Calculated properties

Compound, Space group, Case, Functional, Result, expt.
TiMoCN, P3m1, "In_{Mo} defect, 1 out of 9", DFT (PBEsol), ΔE_sub 2.66 eV, -
BiSI, Pnma, "(010) face, d_slab = 6.2 Å", PW91, IP 5.64 eV, BiSI (Pnma): ionisation energy = 6.1 eV (approximate; BiOI contamination observed on sample surface)
Ti₂HfCN₂, I4/mmm, -, MACE-MPA-0 (machine-learned potential), isotropic shear modulus μ (Hill approximation) 181.4 GPa; isotropic Young's modulus in the Voigt–Reuss–Hill (VRH) scheme 444.8 GPa; C11 512.1 GPa; C12 170.3 GPa; C13 122.3 GPa; C33 578.1 GPa, -
Hf₂CSn MAX phase, P6₃/mmc, -, DFT (PBEsol), density of states within about 0.4 eV of the Fermi energy 0.345 states/eV per atom, -